Computed values

Zr4RuAlC2 (P-6m2), pressurized to 8 GPa
functional: DFT-r2SCAN
relative volume change: -4.716 %

C6H4ClNO (P21), at 1.5 GPa
functional: r2SCAN+D3(BJ)
relative volume change: -12.31 %

In2Al5P3As4 (R3m), pressurized to 4 GPa
functional: DFT-r2SCAN
relative volume change: -4.668 %

PbNbNO2 (P4/mmm), pressurized to 6 GPa
functional: DFT-r2SCAN
relative volume change: -2.728 %

V2Sn3Se10 (P-3m1), pressurized to 8 GPa
functional: r2SCAN+D3(BJ)
relative volume change: -13.53 %

Nb5CN4 (R-3m), at 6 GPa
functional: DFT-r2SCAN
relative volume change: -1.836 %

In2Al4As5Sb (P3m1), pressurized to 4 GPa
functional: DFT-HSE06
relative volume change: -5.277 %

LaAlP2O6 (R-3m), pressurized to 10 GPa
functional: DFT-HSE06
relative volume change: -6.279 %

Sr4PBiS (I4mm), pressurized to 3 GPa
functional: DFT-HSE06
relative volume change: -7.145 %

tellurium (R-3), pressurized to 2 GPa
functional: DFT-HSE06
relative volume change: -14.87 %

Cd3Zn5S4Se4 (P3m1), at 4 GPa
functional: DFT-HSE06
relative volume change: -5.638 %

FeCoPd6 (P4/mmm), pressurized to 2.5 GPa
functional: DFT-PBEsol
relative volume change: -1.192 %